Simulation summary

formula	symmetry	case	functional	remark	result
(101) surface of α-cristobalite SiO<sub>2</sub> with 4.9 Q³ silanols/nm²	-	band of the bend of OH bonded to Si (mixed with the Si-O stretch of OH bonded to Si; the lower in wavenumber of 2 such; 2 modes per cell) at the reacting site before the step O-H* + MoOCl4 → O-MoOCl3* + HCl, cell area 1.6 nm²	PBEsol	not checked against measurements; rough, from few k-points	in-plane infrared intensity I<sub>x</sub> + I<sub>y</sub> per cell 110 km/mol
amorphous Al<sub>2</sub>O<sub>3</sub> with 7.2 OH/nm²	-	reaction C3H9OSi* + H2 → C3H10OSi + H* at a full inhibitor layer of hexamethyldisilazane (bound by SiMe3(NHSiMe3) + H* → SiC3H9* + SiC3H11N; 2.7 per nm²), 1.11 nm² supercell	optB88-vdW//r2SCAN+rVV10	r2SCAN+rVV10 missed its lab check on layers' densities and losses; one patch of a glass that a learned potential made; the slab has a lower form	activation barrier relative to the adsorbed state 1.77 eV; ΔE‡ relative to the separated reactants 1.69 eV; reaction energy to the adsorbed products, relative to the separated reactants 1.04 eV; overall energy change of reaction from isolated reactants to isolated products 2.39 eV; energy cost of desorbing the volatile by-product 1.35 eV
low-density non-crystalline InGaZnO<sub>4</sub> (mass density 5.53 g/cm³)	-	O atom (of a hydroxyl; neighbours Zn at 1.99 Å (which has 4 O), Zn at 2.05 Å (4 O), In at 2.50 Å (4 O); H at 0.974 Å; 0.97 Å from the defect) at interstitial H (charge -1; as a hydroxyl; nearest metals Zn at 2.5 Å, Zn at 2.5 Å, In at 2.6 Å, Ga at 2.7 Å and Ga at 2.9 Å)	HSE06 on r2SCAN geometries	such values missed their lab check; a learned potential made the glass; metals trap two of the electrons, and in HSE06 such forms are almost never as stable as charge +1	¹⁷O C_Q -5.38 MHz; electric field gradient asymmetry parameter 0.32
a free-standing (010) film of 6 cation layers cut from monoclinic (P21/c) HfO2	-	with 3 H2O taken up on each face per 26 Å² cell	r2SCAN+rVV10	not checked against measurements	average nearest-neighbour bond length in cation plane 1 counted inwards from the surface (mean of upper and lower faces) 2.120 Å; average nearest-neighbour bond length in cation plane 2 counted inwards from the surface (mean of upper and lower faces) 2.127 Å; average nearest-neighbour bond length in cation plane 3 counted inwards from the surface (mean of upper and lower faces) 2.126 Å
Mo(110) with a terrace F coverage of 3.6 nm⁻²	-	etch step *MoOF + *F → MoOF2(g) (the Mo is an adatom, and takes F from the terrace), 1.12 nm² surface cell	transition-state theory on rev-vdW-DF2//r2SCAN+rVV10	not checked against measurements; a higher saddle may lie on the way; a lower path may exist; the products lie above the transition state	log10 k for crossing the barrier at 25 °C (k in s⁻¹) 0.6; log10 k for crossing the barrier at 250 °C (k in s⁻¹) 5.8; log10 k for crossing the barrier at 600 °C (k in s⁻¹) 8.5
(2×1)-reconstructed Si(100) carrying one Cl on every dimer atom	-	etch step (*Ge)SiCl3 → *GeCl + SiCl2(g) (SiCl2 leaving; once the site has reacted with 2 Cl2; Ge in place of two of the site's Si neighbours), 1.18 nm² surface cell	RPBE//r2SCAN+rVV10	r2SCAN+rVV10 missed its lab check on barriers; includes the strain of a crowded layer	activation energy E<sub>a</sub> 1.04 eV; reverse activation energy from the adsorbed products 0.66 eV; highest overall barrier between any state and a later state, with the desorption step counted 1.04 eV
rock salt GaN with Zn on 6.25% of the cation sites and compensating vacancies on 2.08% of the N sites	-	stress-free, one quasi-random Ga45Zn3N47 cell	r2SCAN+rVV10	-	effective coordination number around Ga 5.8; average bond length of Ga 2.098 Å; effective coordination number around Zn 5.9; average bond length of Zn 2.190 Å; effective coordination number around N 5.9; average bond length of N 2.102 Å
atomic O on the Ru(10-10) surface	-	1.4 O atoms/nm², most stable site	rev-vdW-DF2	-	height of the oxygen atom over the uppermost atoms of the pristine surface 1.08 Å; nearest-neighbor O–Ru distance 2.02 Å; q<sub>Bader</sub>(O) -0.83 e
a-GaZnO (Ga:Zn = 5:1)	-	Ga atom (with a share of the trapped electrons; neighbours O at 1.90, 1.90 and 1.96 Å; H at 1.86 Å; nearest metal Ga at 2.43 Å; 1.58 Å from the defect) at an O vacancy holding one H (charge -1; as H on metal; the missing O was bonded to 3 Ga; nearest metals Ga at 1.6 Å, Ga at 1.8 Å, Ga at 2.1 Å, Ga at 3.4 Å and Ga at 3.4 Å)	r2SCAN ΔSCF	not checked against measurements; a learned potential made the glass; metals trap two of the electrons, and in HSE06 such forms are almost never as stable as charge +1; without the cell's charged background, about 0.2 eV higher per unit of positive charge	ΔBE(Ga 2p) relative to the Ga mean in the defect-free film -0.31 eV
SnH(OH)₃⁺ → OH⁺ + SnH(OH)₂ (gas phase)	-	-	ωB97M-V//ωB97X-D3(BJ)	not checked against measurements	dissociation energy (T = 0 K) 6.51 eV
Cu (copper)	Fm-3m, #225	isolated 3.93 nm thick (100) slab, 22-layer slab	RPBE on rescaled r2SCAN geometries	-	electronic density of states at the Fermi energy, N(E<sub>F</sub>) 0.318 states/(eV atom)
a-InZnO (In:Zn = 1:3)	-	O atom (bonded to 1 In and 3 Zn; to 1 In and 4 Zn without the defect; 3.30 Å from the defect) at an O vacancy holding two H (charge +2; as one H on metal and a hydroxyl; the missing O was bonded to 1 In and 3 Zn; nearest metals Zn at 1.9 Å, Zn at 1.9 Å, In at 2.4 Å, Zn at 2.5 Å and Zn at 3.0 Å)	HSE06 on r2SCAN geometries	such values missed their lab check; a learned potential made the glass	¹⁷O C_Q 2.11 MHz
SiCl on Si-terminated NbSi<sub>2</sub>(10-12)	-	-	r2SCAN+rVV10//rev-vdW-DF2	the same calculation in rev-vdW-DF2 missed its lab check	E<sub>form</sub> (ref. SiH<sub>4</sub>(g), HCl(g), H<sub>2</sub>(g)) -1.68 eV
splitting of the silicon model compound Si(SiH<sub>3</sub>)<sub>2</sub>(OH)-SiH<sub>3</sub> at the Si-Si bond by the F⁻ anion in water	-	plus 4 explicit H2O, etchant conc. 1 M, proceeding associatively on a path other than the lowest found	PBE0-D3(BJ)/SMD//B3LYP-D4	this method missed its lab check	effective activation Gibbs energy at 25 °C (maximum rise above the lowest preceding minimum, reactants included) 72.1 kJ/mol
gaseous HfCpMe⁻	-	doublet, anion of: (cyclopentadienyl)(methyl)hafnium	ωB97M-V//ωB97X-D3(BJ)	-	electronic energy of the quartet relative to the doublet 0.59 eV
4H-SiC	P63mc	interstitial Co, 4H polytype, charge +1, spin 1, about C3v symmetry, nucleus: Si with 4 C at 1.81 to 1.98 Å and 1 Co at 2.12 Å, 2.12 Å from the atom with the most spin, mean of 3 alike	PBEsol on HSE06 geometries	-	atomic spin population (Voronoi partitioning) 0.015 electrons